Computed values

Compound & System & Method & Remark & Activation barrier from the separately adsorbed reactants [eV] \\
\hline
reaction Rh(C2H4)2(acac)* + O* → Rh(CH3C(O)CHC(CH2)O)(C2H4)2* + OH* on Rh(100) & acac: acetylacetonate & RPBE//rev-vdW-DF2 & - & 1.05 \\
the reaction Ru(dmbd)(CO)3* + O* → Ru(dmbd)(CO)2* + CO2* on Ru(10-15) precovered with 5.9 O per nm² & 1.69 nm² cell, dmbd: 2,3-dimethylbutadiene & optB88-vdW//rev-vdW-DF2 & the same calculation in rev-vdW-DF2 missed its lab check on clean surfaces' barriers; the layer rearranges into a higher form than its reference, and a lower one may exist; the search may have missed a lower arrangement of the layer & 1.13 \\